Crystal  Space group  Case  Theory  Result
tetragonal Ta2TiC3  I4/mmm  -  PBEsol  ρ0 × λ (∥ c) 8.403 10⁻¹⁶ Ω m²
TiPdSi  P4/nmm  -  r2SCAN  ρ0 × λ (∥ c) 23.05 10⁻¹⁶ Ω m²
tetragonal WRuN  P4/nmm  -  PBEsol  ρ0 × λ (∥ c) 16.53 10⁻¹⁶ Ω m²
hexagonal MgAuSn  P63mc  on the lattice of YAuSn  r2SCAN  ρ0 × λ (∥ c) 9.628 10⁻¹⁶ Ω m²
L12 TiPd3  Pm-3m  +0.8% uniaxial strain along [001]  PBEsol  ρ0 × λ (∥ c) 31.56 10⁻¹⁶ Ω m²; E_strain 0.530 meV per atom; uniaxial tensile stress (negative in compression) 1.517 GPa
rhombohedral TiMoVC2  R3m  -  r2SCAN  ρ0 × λ (∥ c) 13.05 10⁻¹⁶ Ω m²
YNi2P2  I4/mmm  -  r2SCAN  ρ0 × λ (∥ c) 12.70 10⁻¹⁶ Ω m²
trigonal LaAl2Sb2  P-3m1  on the lattice of LaAl2Ge2  PBEsol  ρ0 × λ (∥ c) 15.98 10⁻¹⁶ Ω m²
trigonal LaAl2Ge2  P-3m1  +2% uniaxial strain along [0001], other dimensions held  PBEsol  ρ0 × λ (∥ c) 56.40 10⁻¹⁶ Ω m²; E_strain 3.426 meV per atom; uniaxial tensile stress (negative in compression) 2.375 GPa
trigonal Nb2TiC3  P-3m1  on the lattice of Hf2TiC3  PBEsol  ρ0 × λ (∥ c) 9.307 10⁻¹⁶ Ω m²
LaAu2B2  I4/mmm  on the lattice of LaCo2B2  r²SCAN+rVV10  ρ0 × λ (∥ c) 9.132 10⁻¹⁶ Ω m²
hexagonal LuCdGe  P63/mmc  on the lattice of LuAuGe  PBEsol  ρ0 × λ (∥ c) 10.61 10⁻¹⁶ Ω m²
rhombohedral TaNbMoC2  R3m  on the lattice of ZrNbMoC2  r2SCAN  ρ0 × λ (∥ c) 7.594 10⁻¹⁶ Ω m²
hcp Li  -  -  PW91  ρ0 × λ (∥ c) 9.329 10⁻¹⁶ Ω m²
Ti2Cd  I4/mmm  -  r2SCAN  ρ0 × λ (∥ c) 31.45 10⁻¹⁶ Ω m²
NbSiAs  P4/nmm  -  PBEsol  ρ0 × λ (∥ c) 61.93 10⁻¹⁶ Ω m²
Ni3CuIn2  P-6m2  on the lattice of Ni3AgIn2  r2SCAN  ρ0 × λ (∥ c) 10.90 10⁻¹⁶ Ω m²
hexagonal Au2PdSn  P-6m2  -  PBEsol  ρ0 × λ (∥ c) 10.39 10⁻¹⁶ Ω m²
hexagonal AgCu2Sn  P-6m2  -  PBEsol  ρ0 × λ (∥ c) 8.025 10⁻¹⁶ Ω m²
tetragonal HfH2  -  +1.6% biaxial strain in the (001) plane  r2SCAN  ρ0 × λ (∥ c) 19.27 10⁻¹⁶ Ω m²; E_strain 3.156 meV per atom; average in-plane normal stress (+ tensile, − compressive) 3.573 GPa
trigonal Ti2TaC3  P-3m1  -  PBEsol  ρ0 × λ (∥ c) 11.17 10⁻¹⁶ Ω m²
L10 NiCu  -  -  AM05  ρ0 × λ (∥ c) 8.859 10⁻¹⁶ Ω m²
TaWGe4  P4/mmm  -  PBEsol  ρ0 × λ (∥ c) 39.67 10⁻¹⁶ Ω m²
tetragonal IrO2  P42/mnm  +1.2% biaxial strain in the (001) plane  PBEsol  ρ0 × λ (∥ c) 15.96 10⁻¹⁶ Ω m²; E_strain 4.363 meV per atom; average in-plane normal stress (+ tensile, − compressive) 5.374 GPa